DFT results

According to r2SCAN+rVV10, ScBN2 (space group Aem2) has a density of states within about 0.2 eV of the Fermi level of 0.030 states/eV per atom.

According to WC, Mo5W2 (space group C2/m) has a density of states within about 0.2 eV of the Fermi level of 0.572 states/eV per atom.

At the DFT-LDA level, Al3NiRhRu (space group P4mm) shows a density of states within about 0.2 eV of the Fermi level of 0.281 states/eV per atom.

At the r2SCAN meta-GGA level, Ta3NbC4 (space group C2/m) (+3% biaxial strain in the (001) plane, other dimensions held) shows a density of states within about 0.2 eV of the Fermi level of 0.348 states/eV per atom, an energy relative to the unstrained cell of 46.82 meV/atom and a mean in-plane stress, positive in tension of 20.91 GPa.

At the LDA (VWN) level, TiSSe (space group P3m1) shows a density of states within about 0.2 eV of the Fermi level of 0.271 states/eV per atom and a mean Fermi velocity of 3.704 10⁵ m/s.

At the DFT (PBE) level, VTaC2 (space group P3m1) (fixed TaSiC2 cell) shows a density of states within about 0.2 eV of the Fermi level of 0.826 states/eV per atom and a mean Fermi velocity of 3.044 10⁵ m/s.

At the DFT (PBEsol) level, ordered CdSe0.75S0.25 (space group Pm-3m) (remark: doubtful) shows a density of states within about 0.2 eV of the Fermi level of 0.154 states/eV per atom.

According to WC, Mo2TaN3 (space group P-3m1) (P = 6 GPa) has a density of states within about 0.2 eV of the Fermi level of 0.554 states/eV per atom.

At the revPBE level, rocksalt titanium mononitride (space group Fm-3m) (-4.5% biaxial strain parallel to (001)) shows a density of states within about 0.2 eV of the Fermi level of 0.396 states/eV per atom, a mean Fermi velocity of 7.327 10⁵ m/s, an energy relative to the unstrained cell of 90.79 meV/atom and a mean in-plane stress, positive in tension of -37.21 GPa.

At the r2SCAN meta-GGA level, FeRuBi2O6 (space group R3) (+1% biaxial strain parallel to (0001)) shows a density of states within about 0.2 eV of the Fermi level of 0.595 states/eV per atom, a spin polarisation near the Fermi level of 3.03 % and a largest spin moment on one atom of 3.928 μB.

According to DFT (PBE), Al6Pt3Co (space group P3m1) has a density of states within about 0.2 eV of the Fermi level of 0.315 states/eV per atom.

According to DFT-LDA, Ni3Fe3Si2 (space group Pmmm) (+2% biaxial strain parallel to (100), zero out-of-plane strain) has a density of states within about 0.2 eV of the Fermi level of 0.743 states/eV per atom, a spin polarisation near the Fermi level of -57.99 % and a largest spin moment on one atom of 2.130 μB.

According to r2SCAN meta-GGA, B27 titanium monosilicide (uniaxial strain ε = +1.6% along [010]) has a density of states within about 0.2 eV of the Fermi level of 0.275 states/eV per atom, an energy relative to the unstrained cell of 2.467 meV/atom and a uniaxial stress, positive in tension of 3.606 GPa.

At the DFT (PBEsol) level, ordered TiGa0.5Al0.5 (space group Cmmm) (uniaxial strain ε = +1.5% along [010]) shows a density of states within about 0.2 eV of the Fermi level of 0.850 states/eV per atom, a mean Fermi velocity of 3.215 10⁵ m/s, an energy relative to the unstrained cell of 1.304 meV/atom and a uniaxial stress, positive in tension of 1.836 GPa.

At the DFT (PBE) level, Eu2OTe (space group R-3m) (+0.8% uniaxial strain along [11-20]) (remark: doubtful) shows a density of states within about 0.2 eV of the Fermi level of 0.575 states/eV per atom and a spin polarisation near the Fermi level of 95.01 %.

At the TPSS level, CaCu5-type Ni5Y shows a density of states within about 0.2 eV of the Fermi level of 0.917 states/eV per atom, a spin polarisation near the Fermi level of -32.04 % and a largest spin moment on one atom of 0.363 μB.